Simulation summary

formula  case  method  remark  log10 of the net rate per site in s⁻¹ at 150 °C, ignoring competing reactions  log10 of the net rate per site in s⁻¹ at 250 °C, ignoring competing reactions  log10 of the net rate per site in s⁻¹ at 350 °C, ignoring competing reactions
amorphous SiO2 with 4.1 OH per nm²  reaction [C6H4N3]* + HfCp(NMe2)3 → NMe2* + [C6H4N3]Hf(C5H5)(NMe2)2 (HfCp(NMe2)3 = (cyclopentadienyl)tris(dimethylamido)hafnium) at a full inhibitor layer of benzotriazole (bound by benzotriazole + OH* → C6H4N3* + H2O; 2.1 per nm²), 1.45 nm² cell, gas at 10 Pa  transition-state theory on HSE06-D3(BJ)//r²SCAN+rVV10  not checked against measurements; an unconfirmed saddle; one patch of a glass that a learned potential made; the separated products may be too high; the slab has a lower form; with estimated vibrations  -9.3  -8.5  -7.9
amorphous Si3N4 with 4.3 NH2 and 4.3 NH per 100 Å² of surface  reaction Ru(tmm)(CO)3 → Ru(tmm)(CO)2* + CO (Ru(tmm)(CO)3 = tricarbonyl(trimethylenemethane)ruthenium) at a full inhibitor layer of butyltrihydroxysilane (bound by Si(nBu)(OH)3 + NH2* → SiC4H11O3* + NH3; 3.4 per nm²), less one molecule per cell,, A = 1.16 nm², P = 10 Pa  transition-state theory on ωB97M-V//r²SCAN+rVV10  not checked against measurements; its edge-sharing tetrahedra may be unusually reactive; one patch of a glass that a learned potential made; the reference layer relaxed to a lower form; the slab has a lower form; with estimated vibrations  -15.2  -12.3  -10.4
clean W(110)  reaction [C4H9N]H* + HfCp(NMe2)3 → [C4H9N]Hf(C5H5)(NMe2)2* + HNMe2 (HfCp(NMe2)3 = (cyclopentadienyl)tris(dimethylamido)hafnium) at a full inhibitor layer of butylamine (bound by BuNH2 → C4H10N* + ½ H2; 6.1 per nm²), A = 1.48 nm², P = 10 Pa  transition-state theory on optB88-vdW//r²SCAN+rVV10  not checked against measurements; from a constrained structure, not a true saddle; the final products' energy is unknown; with estimated vibrations  -147.8  -120.9  -102.6